formula  case  functional  remark  result
O vacancy with added F near the interface of orthorhombic Hf0.5Zr0.5O2(100) on amorphous SiO2  within orthorhombic-phase Hf0.5Zr0.5O2 at a distance of 1.8 Å from interface 2  DFT-HSE06  one site in one model  total spin magnetic moment (q = +1) 0.00 μB; shortest interatomic distance from the F atom to a bonded neighbour, Zr, charge state +1 2.125 Å; intrinsic atomic orbital charge, F atom, q = +1 -0.49 e
O on As's site near the interface of Al2O3 on As-terminated In0.5Ga0.5As(001)  4.4 Å into the In0.5Ga0.5As from interface 1, the upper As-terminated (001) face of In0.5Ga0.5As against Al2O3, at a site bonded to 2 Ga + 2 In  DFT-HSE06  one site in one model  total spin magnetic moment (q = -1) 0.00 μB; shortest interatomic distance from the O atom to a bonded neighbour, Ga, charge state -1 1.927 Å; intrinsic atomic orbital charge, O atom, q = -1 -0.76 e
C_i near the nitrided SiO2/4H-SiC(11-20) interface  0.1 Å into the amorphous SiO2 layer from interface #2, charge-+2 geometry bonded to 1 H + 1 N + 1 Si, charge--2 geometry bonded to 1 O + 2 Si  DFT-HSE06  one site in one model; the defect moves or rebonds away from this site  total spin magnetic moment (q = +1) 1 μB; shortest interatomic distance from the C atom to a bonded neighbour, H, charge state +1 1.098 Å; intrinsic atomic orbital charge, C atom, q = +1 -0.41 e; Hirshfeld spin on the main spin-bearing atom, C, q = +1 0.29 μB
hydrogen interstitial close to the amorphous HfO2/amorphous SiO2 interface  within amorphous HfO2, 0.8 Å off interface 1, attached to 1 O in charge state q = +1, to 2 Hf in charge state q = -1  DFT-HSE06  one site in one model; the H stays a proton, with its electrons on the stack's own atoms  total spin magnetic moment (q = 0) 1 μB; shortest interatomic distance from the H atom to a bonded neighbour, O, charge state 0 0.995 Å; intrinsic atomic orbital charge, H atom, q = 0 0.38 e; Hirshfeld spin on the main spin-bearing atom, Hf, q = 0 0.45 μB
arsenic vacancy near the HfO2/GaAs(110) interface  5.0 Å from interface 1 toward the GaAs bulk, top (110) GaAs/HfO2 boundary, bonds to 4 Ga  DFT-HSE06  one site in one model  total spin magnetic moment (q = 0) 1 μB; shortest distance between Ga atoms on opposite sides of the vacancy, charge state 0 2.80 Å; Hirshfeld spin on the main spin-bearing atom, Ga, q = 0 0.32 μB
V_O with added N near the a-Al2O3/a-InGaZnO4 interface  1.6 Å deep in a-InGaZnO4, measured from interface 2  DFT-HSE06  one site in one model  total spin magnetic moment (q = +3) 0.00 μB; shortest interatomic distance from the N atom to a bonded neighbour, O, charge state +3 1.399 Å
near-interface H interstitial in the o-HfO2(100)/a-Al2O3 stack  within amorphous Al2O3, 0.2 Å off interface 1, attached to 1 O in charge state q = +1, to 2 Al in charge state q = -1  DFT-HSE06  one site in one model; its depth differs with its charge  total spin magnetic moment (q = -1) 0.00 μB; shortest interatomic distance from the H atom to a bonded neighbour, Al, charge state -1 1.576 Å; intrinsic atomic orbital charge, H atom, q = -1 -0.29 e
V_Te–C_Te vacancy–substitution complex, coplanar, in isolated monolayer 2H-MoTe2  -  DFT-HSE06  such sites, shapes and spins missed their lab check  total spin moment, charge state +1 1 μB; nearest-neighbour C–Mo distance in charge state +1 1.98 Å; net Bader charge of C in the +1 charge state -1.05 e; total spin moment, charge state 0 0.0 μB; nearest-neighbour C–Mo distance in charge state 0 2.01 Å; net Bader charge of C in the 0 charge state -1.02 e
O vacancy with 2 N in place of 2 O beside it near the interface of amorphous HfO2 on amorphous In2O3  2.4 Å deep in a-In2O3, measured from interface 1  DFT-HSE06  one site in one model; the defect moves or rebonds away from this site  total spin magnetic moment (q = +6) 0.00 μB
interstitial O near the Si4O5N2/Si(001) interface  0.6 Å into the Si from interface 1, bonded to 2 Si at charge 0  DFT-HSE06  one site in one model  total spin magnetic moment (q = 0) 0.00 μB; shortest interatomic distance from the O atom to a bonded neighbour, Si, charge state 0 1.629 Å; intrinsic atomic orbital charge, O atom, q = 0 -0.90 e
C on N's site beside a vacancy of N in free-standing monolayer h-BN  -  DFT-HSE06  such sites, shapes and spins missed their lab check  total spin moment, charge state -1 1 μB; nearest-neighbour C–B distance in charge state -1 1.47 Å; net Bader charge of C in the -1 charge state -2.57 e
one Br atom on free-standing graphene with a divacancy whose 4 rim atoms are replaced by N  at the saddle point for passage through the sheet  rev-vdW-DF2 on r2SCAN+rVV10 geometries  the spin state depends on the k-mesh  total magnetic moment μ_tot (spin contribution) 0.89 μB
Si DB (N_3 back-bonds) with added H near the Si3N4/GaN(1-100) interface  4.5 Å deep in a-Si3N4, measured from interface 1  DFT-HSE06  one site in one model  total spin magnetic moment (q = +1) 1 μB; Hirshfeld spin on the main spin-bearing atom, N, q = +1 0.46 μB
oxygen vacancy near the HfO2/GaN(0001) interface  3.9 Å into amorphous HfO2 from interface 2 (N face, (000-1), of GaN), site bonded to 4 Hf  DFT-HSE06  one site in one model  total spin magnetic moment (q = +1) 1 μB; shortest distance between Hf atoms on opposite sides of the vacancy, charge state +1 3.35 Å; Hirshfeld spin on the main spin-bearing atom, Hf, q = +1 0.26 μB
interface-adjacent O interstitial in the SiO2/GaN(1-100) heterostructure  in amorphous SiO2, 0.7 Å from interface 1, coordinated by 2 Ga and 1 Si in charge state +2 and by 1 Ga and 1 Si in charge state -2  DFT-HSE06  one site in one model  total spin magnetic moment (q = -2) 0.00 μB; shortest interatomic distance from the O atom to a bonded neighbour, Si, charge state -2 1.587 Å; intrinsic atomic orbital charge, O atom, q = -2 -0.91 e
oxygen vacancy (V_O) close to the interface between amorphous Al2O3 and amorphous SiO2  3.2 Å from interface 2 in a-Al2O3, coordinated by 3 Al  DFT-HSE06  one site in one model  total spin magnetic moment (q = +1) 1 μB; shortest distance between Al atoms on opposite sides of the vacancy, charge state +1 3.26 Å; Hirshfeld spin on the main spin-bearing atom, Al, q = +1 0.48 μB
extra Ir atom in amorphous SiOₓ with x = 1.5  q = +3, ensemble mean over amorphous models, lowest-energy site in each  DFT-r2SCAN  the glass is a bond-switching model  net spin magnetization 0.0 μB
an N vacancy near the interface of Si3N4 on the polar faces of Al0.25Ga0.75N  1.4 Å into the Al0.25Ga0.75N from interface 1, the metal face, (0001), of Al0.25Ga0.75N against Si3N4, at a site bonded to 4 Ga  DFT-HSE06  one site in one model  total spin magnetic moment (q = +1) 0.00 μB; shortest distance between Ga atoms on opposite sides of the vacancy, charge state +1 2.98 Å
dangling bond of Ge3≡Ge• type near the Ge(001)/SiO2 interface  Ge side of interface 1, d = 0.7 Å  DFT-HSE06  one site in one model  total spin magnetic moment (q = +1) 0.00 μB; shortest interatomic distance from the Ge atom to a bonded neighbor, Ge, charge state +1 2.416 Å; intrinsic atomic orbital charge, Ge atom, q = +1 0.24 e
an O vacancy near the interface of Al2O3 on In-terminated InP(001)  3.3 Å into the amorphous Al2O3 from interface 2, the lower cation-terminated (001) face of InP against Al2O3, at a site bonded to 3 Al  DFT-HSE06  one site in one model  total spin magnetic moment (q = +2) 0.00 μB; shortest distance between Al atoms on opposite sides of the vacancy, charge state +2 3.93 Å
V_O with added N near the a-ZrO2/a-Al2O3 interface  0.1 Å deep in a-Al2O3, measured from interface 1  DFT-HSE06  one site in one model  total spin magnetic moment (q = +2) 1 μB; shortest interatomic distance from the N atom to a bonded neighbour, O, charge state +2 1.358 Å; intrinsic atomic orbital charge, N atom, q = +2 -0.33 e; Hirshfeld spin on the main spin-bearing atom, N, q = +2 0.63 μB
a Si dangling bond (backed by three Si) with added Cl near the interface of HfSiO4 on Si(001)  0.7 Å into the Si from interface 1, the upper (001) face of Si against HfSiO4  DFT-HSE06  one site in one model  total spin magnetic moment (q = 0) 0.00 μB; shortest interatomic distance from the Cl atom to a bonded neighbour, Si, charge state 0 2.062 Å; intrinsic atomic orbital charge, Cl atom, q = 0 -0.24 e
substitutional defect Pb_Sn in an unsupported 1T-SnSe2 sheet one monolayer thick  -  DFT-HSE06  such sites, shapes and spins missed their lab check  total spin moment, charge state +2 0.0 μB; nearest-neighbour Pb–Se distance in charge state +2 2.68 Å; net Bader charge of Pb in the +2 charge state 1.06 e; total spin moment, charge state +1 1 μB; nearest-neighbour Pb–Se distance in charge state +1 2.83 Å; net Bader charge of Pb in the +1 charge state 0.98 e
interstitial O near the GeO2/Ge(001) interface  bonded to 2 Ge (charge 0) or 2 Ge (charge -2), 1.2 Å into Ge from interface 1  DFT-HSE06  one site in one model; its rebonding leaves an atom further out short of a bond; its depth differs with its charge  total spin magnetic moment (q = -1) 1 μB; shortest interatomic distance from the O atom to a bonded neighbour, Ge, charge state -1 1.768 Å; intrinsic atomic orbital charge, O atom, q = -1 -0.86 e; Hirshfeld spin on the main spin-bearing atom, Ge, q = -1 0.38 μB
(V_S + N) near the interface of monolayer MoS2 with an overlying amorphous Al2O3 film  at a depth of 1.5 Å in single-layer MoS2 from interface 1  HSE06+D3(BJ)  one site in one model  total spin magnetic moment (q = -1) 0.00 μB; shortest interatomic distance from the N atom to a bonded neighbour, Mo, charge state -1 1.994 Å; intrinsic atomic orbital charge, N atom, q = -1 -0.70 e
regular Si-Si bond + N, near the SiO2/Si0.75Ge0.25(001) interface (Si0.75Ge0.25 strained to Si)  1.6 Å from interface 1 on the Si0.75Ge0.25 side  DFT-HSE06  one site in one model; its rebonding leaves an atom further out short of a bond  total spin magnetic moment (q = -1) 0.00 μB; shortest interatomic distance from the N atom to a bonded neighbour, Si, charge state -1 1.729 Å; intrinsic atomic orbital charge, N atom, q = -1 -1.10 e
one N atom on free-standing graphene with a Stone-Wales defect  at the transition state for passing through  r2SCAN+rVV10  bonds of the sheet break open  total magnetic moment μ_tot (spin contribution) 1 μB
near-interface La_Al in an a-Al2O3/a-InGa3Zn2O8 stack  0.4 Å from interface 1 in a-InGa3Zn2O8, coordinated by 5 O  DFT-HSE06  one site in one model  total spin magnetic moment (q = +1) 1 μB; shortest interatomic distance from the La atom to a bonded neighbour, O, charge state +1 2.251 Å; intrinsic atomic orbital charge, La atom, q = +1 1.14 e; Hirshfeld spin on the main spin-bearing atom, O, q = +1 0.57 μB
a C dangling bond (backed by three Si) with added H near the interface of Al2O3 on 4H-SiC(0001)  1.0 Å into the 4H-SiC from interface 2, the C face, (000-1), of 4H-SiC against Al2O3  DFT-HSE06  one site in one model  total spin magnetic moment (q = 0) 0.00 μB
free-standing graphene with a single C vacancy whose 3 rim atoms are replaced by N  supercell of the sheet containing 71 atoms  RPBE-D3(0) on r2SCAN+rVV10 geometries  -  total magnetic moment μ_tot (spin contribution) 0.89 μB
a Ge dangling bond (backed by two Ge and one O) with Sb in place of the Ge near the interface of Al2O3 on Ge(001)  0.8 Å into the Ge from interface 1, the upper (001) face of Ge against Al2O3  DFT-HSE06  one site in one model  total spin magnetic moment (q = -1) 1 μB; shortest interatomic distance from the Sb atom to a bonded neighbour, Ge, charge state -1 2.609 Å; intrinsic atomic orbital charge, Sb atom, q = -1 0.27 e; Hirshfeld spin on the main spin-bearing atom, Sb, q = -1 0.56 μB
C substituting for O, with H added, near the a-SiO2/a-InGaZnO4 interface  6.4 Å deep in a-InGaZnO4, measured from interface 2  DFT-HSE06  one site in one model; its depth differs with its charge  total spin magnetic moment (q = +4) 1 μB; Hirshfeld spin on the main spin-bearing atom, Ga, q = +4 0.39 μB